Cs₂CdAsH(010) slab in P2₁/m, No. 11, 4.5 Å film by PET-OMat-S (machine-learned potential) => surface energy γ 0.19 J m-2
TiIr₄Al₅ in P4/mmm, No. 123 by r2SCAN-L (remark: doubtful: it includes the strain energy of another functional's geometry) => E_form -0.87 eV per atom
Zr₅S₂ in C2/c, No. 15 by r2SCAN => electronic density of states near the Fermi level (within about 0.4 eV) 0.642 states/eV per atom
Mg₄ZnCdO₆ in Pm, No. 6 by PBEsol => E_form -2.25 eV per atom
W₄MnCr₇Ge₂Si₂ in Fmm2, No. 42 by r2SCAN => electronic density of states near the Fermi level (within about 0.4 eV) 0.574 states/eV per atom, spin polarization near the Fermi level -23.97 %, largest atomic spin magnetic moment 2.687 μB, enthalpy of mixing ΔH_mix from the P4/mmm end members W₂Mn₄GeSi and W₂Cr₄GeSi -0.889 meV/atom
BaSn₂Ge₂(100) slab in I4/mmm, No. 139, 9.8 Å film by HSEsol (remark: doubtful) => electronic density of states near the Fermi level (within about 0.2 eV) 0.383 states/eV per atom
Mn₃Fe₂Ge₃ in P6₃/mcm, No. 193, Al_{Ge} defect, 1 in 12 by PBEsol => electronic density of states near the Fermi level (within about 0.4 eV) 0.762 states/eV per atom, spin polarization near the Fermi level -41.62 %, net magnetic moment of the simulation cell (spin only) 47.33 μB, largest atomic spin magnetic moment 2.954 μB
TaMnPt₂(100) slab in I4/mmm, No. 139, 3.9 Å film by LDA (remark: doubtful: it includes the strain energy of another functional's geometry) => surface energy γ 2.88 J m-2
ordered Sn₀.₁Ge₀.₉ in Imm2, No. 44, neutral Vac_{Ge} defect (site 5 of 5), 30-atom cell by r2SCAN => electronic density of states near the Fermi level (within about 0.4 eV) 0.209 states/eV per atom
Hf₃NbV₈ in Cm, No. 8, neutral Hᵢ defect, 36-atom cell, from the pure elements by r2SCAN (remark: doubtful: the cells may differ in a second way, such as a distortion that only some of them made, so their differences needn't come from the stated change) => ΔE_f -1.05 eV
Ti₂MoSb(110) slab in P4/mmm, No. 123, 12.0 Å film by r2SCAN => computed energy gap 0.00 eV
perovskite YRuO₃ by r2SCAN => atomic volume 11.4 Å³/atom
FePt3Ga in C2/c, (010) surface, 7.2 Å film by PBEsol (remark: doubtful) => electronic density of states near the Fermi level (within about 0.2 eV) 0.940 states/eV per atom, spin polarization near the Fermi level -52.06 %
eulytine-type bismuth germanate by TASK => computed largest energy gap near the Fermi level 5.196 eV, computed HOMO-LUMO gap 5.196 eV; vs observed: band gap 4.1 eV (eulytite, 298 K, approximate value)
Ti₃Ru₂(110) slab in P4/mmm, No. 123, 6.5 Å film by r2SCAN+D3(BJ)-ATM => electron work function 4.47 eV
Mg₂Cd₂ZnS₅(100) slab in Imm2, No. 44, 6.0 Å film by r2SCAN => electron affinity (EA) 3.60 eV
ordered Sn₀.₇₅Ge₀.₂₅Se in Pm, No. 6, Te_{Se} defect (site 1 of 4), 1 in 16 by optB88-vdW (remark: doubtful: it includes the strain energy of another functional's geometry) => substitution energy 0.42 eV
Cu6ZnO8 in Fm-3m, Mg substituting for Zn, 1 in 4 by PBEsol => substitution energy -2.93 eV
In₃AlSb₃As in Amm2, No. 38 by PBEsol => atomic volume 31.6 Å³/atom
LaAuZn₂Si(010) slab in Imm2, No. 44, 12.7 Å film by SevenNet-0 (machine-learned potential) => surface energy γ 0.84 J m-2
SiBiTe3, neutral Si-on-Bi antisite in a sheet, 30-atom cell by LDA => electron work function 5.09 eV
BaPdAg₂Ga₄(101̄0) slab in R3̄m, No. 166, 6.3 Å film by LDA => electron work function 3.67 eV
alpha-Cu3V2O8 in P-1, Sb substituting for V, 1 in 4 by r2SCAN+D3(BJ) => net magnetic moment of the simulation cell (spin only) 6 μB, largest atomic spin magnetic moment 0.696 μB
Au₅Cu₆Zn(001) slab in Immm, No. 71, 17.7 Å film by AM05 => electron work function 4.52 eV